First-principles data

PBEsol run on Zr2Si (dizirconium silicide) (space group I4/mcm, no. 140), at the lattice parameters of Zr2Ge (remark: without LO-TO splitting) finished: highest Γ-point phonon frequency = 329 cm-1